Computed values

Compound & Case & Functional & Remark & Monolayer thickness (from the uncoated surface's top atom to the molecules', not counting H) [Å] \\
\hline
bare RuAl(110) & ordered monolayer of the carboxylic acid C13H23F3O2 (R-COOH → RCOO* + ½ H2, R = 12,12,12-trifluorododecyl), 3.19 molecules per nm², 2 per cell & rev-vdW-DF2 & this kind of calculation missed its lab check; r2SCAN+rVV10's magnetism here may be an artefact & 12.5 \\
bare NiAl(110) & ordered monolayer of the carboxylic acid C11H5F17O2 (R-COOH → RCOO* + ½ H2, R = 1H,1H,2H,2H-perfluorodecyl), 2.47 molecules per nm², 2 per cell & rev-vdW-DF2 & this kind of calculation missed its lab check & 12.3 \\